{"formula": "Cs2TeS2", "sg": "Cmc21", "xc": "DFT-HSE06", "electron effective mass [electron masses]": 0.56}
{"formula": "Ga2AlP2Sb", "sg": "Cm, No. 8", "xc": "DFT-PBEsol", "electron effective mass [electron masses]": 0.23}
{"formula": "ordered LiMg0.5Hg0.5N", "sg": "R3m, No. 160", "xc": "LMBJ", "electron effective mass [electron masses]": 0.13}
{"formula": "KCu3SSe", "sg": "P3m1", "xc": "DFT-PBEsol", "electron effective mass [electron masses]": 0.35}
{"formula": "ordered Mg0.25Cd0.75Se0.25Te0.75", "sg": "Cm, No. 8", "xc": "WC", "electron effective mass [electron masses]": 0.08}
{"formula": "LiAg3O2", "sg": "Amm2", "xc": "DFT-HSE06", "electron effective mass [electron masses]": 0.41}
{"formula": "Sr2MnI6", "sg": "P-31m, No. 162", "xc": "r2SCAN+rVV10", "remark": "doubtful", "electron effective mass [electron masses]": 1.93}
{"formula": "CaHgF4", "sg": "P4/mmm, No. 123", "xc": "DFT-PBEsol", "electron effective mass [electron masses]": 0.48}
{"formula": "Tl3NbO4", "sg": "Imm2", "xc": "GAM", "electron effective mass [electron masses]": 0.72}
{"formula": "KICl2", "sg": "P63/mmc", "xc": "DFT-r2SCAN", "electron effective mass [electron masses]": 0.90}
{"formula": "ordered Na0.5Li0.5SnI3", "sg": "R3, No. 146", "xc": "DFT (LDA)", "electron effective mass [electron masses]": 0.51}
{"formula": "ordered Mg0.25Hg0.5Zn0.25Te", "sg": "Pmm2, No. 25", "xc": "DFT-r2SCAN", "electron effective mass [electron masses]": 0.07}
{"formula": "KAg3SnSe4", "sg": "P-43m, No. 215", "xc": "r2SCAN+D3(BJ)-ATM", "electron effective mass [electron masses]": 0.27}
{"formula": "KRb3SeSO6", "sg": "P3m1, No. 156", "xc": "DFT-r2SCAN", "electron effective mass [electron masses]": 2.33}
{"formula": "Al4GaNAs4", "sg": "I-4", "xc": "MVS", "remark": "doubtful", "electron effective mass [electron masses]": 0.31}
{"formula": "Pb5CdS6", "sg": "P-3m1, No. 164", "xc": "MGGAC", "electron effective mass [electron masses]": 0.29}
{"formula": "ordered K0.75Na0.25CN", "sg": "Fmm2, No. 42", "xc": "DFT-r2SCAN", "remark": "doubtful", "electron effective mass [electron masses]": 1.23}
{"formula": "CsNaCdS2", "sg": "I-4m2, No. 119", "xc": "DFT-r2SCAN", "electron effective mass [electron masses]": 0.28}
{"formula": "Li3Cl2At", "sg": "Imm2", "xc": "MN15-L", "electron effective mass [electron masses]": 0.42}
{"formula": "HfSn2SSe5", "sg": "P3m1, No. 156", "xc": "mBEEF", "electron effective mass [electron masses]": 0.45}
{"formula": "half-Heusler ScPtSb", "xc": "DFT-PBEsol", "electron effective mass [electron masses]": 1.14}
{"formula": "KSnAlF6", "sg": "P1", "xc": "AM05", "remark": "doubtful", "electron effective mass [electron masses]": 0.75}
{"formula": "Cu2CdI4", "sg": "P-42m, No. 111", "xc": "DFT-PBEsol", "electron effective mass [electron masses]": 0.19}
{"formula": "NaCa2SbO", "sg": "P4/mmm", "xc": "mBJ", "electron effective mass [electron masses]": 0.25}
{"formula": "TiZr2S6", "sg": "C2/m, No. 12", "xc": "r2SCAN+rVV10", "remark": "doubtful", "electron effective mass [electron masses]": 0.77}
{"formula": "GaB2As2Sb", "sg": "P3m1, No. 156", "xc": "DFT-r2SCAN", "electron effective mass [electron masses]": 0.16}
{"formula": "Mg4N2ClI", "sg": "R-3m", "xc": "DFT-r2SCAN", "electron effective mass [electron masses]": 0.23}
{"formula": "B4Se4ClF3", "sg": "Amm2, No. 38", "xc": "DFT (LDA)", "electron effective mass [electron masses]": 0.59}
{"formula": "CsMgCuSe2", "sg": "Cmme, No. 67", "xc": "rev-vdW-DF2", "remark": "doubtful", "electron effective mass [electron masses]": 0.40}
{"formula": "BaMgO2", "sg": "P4/nmm", "xc": "DFT-PBEsol", "electron effective mass [electron masses]": 0.49}
{"formula": "C2ZnN2S2", "sg": "P2_1/c, No. 14", "xc": "PBEsol+D3(BJ)+U", "electron effective mass [electron masses]": 0.99}
{"formula": "LiAlC2O6", "sg": "R-3, No. 148", "xc": "r2SCAN-L", "electron effective mass [electron masses]": 1.20}